Calculated properties

PBE+D3(BJ) gives ZrSnAs₂I₂ (P2/m) (+3% (100) biaxial strain) a density of states within about 0.2 eV of the Fermi level of 0.620 states/eV per atom and a mean in-plane stress, positive in tension of 0.696 GPa.
PBE predicts that SnGe₉ (Imm2) (-1% (100) biaxial strain) has a density of states within about 0.2 eV of the Fermi level of 0.033 states/eV per atom, an energy relative to the unstrained cell of 2.076 meV/atom and a mean in-plane stress, positive in tension of -1.306 GPa.
WC gives α-Ta a density of states within about 0.2 eV of the Fermi level of 1.363 states/eV per atom and a mean Fermi velocity of 5.866 10⁵ m/s.
PBE predicts that TiNb2N3 (I4/mmm) (+2% uniaxial strain along [110]) has a density of states within about 0.2 eV of the Fermi level of 0.487 states/eV per atom, an energy relative to the unstrained cell of 7.404 meV/atom and a uniaxial stress, positive in tension of 10.78 GPa.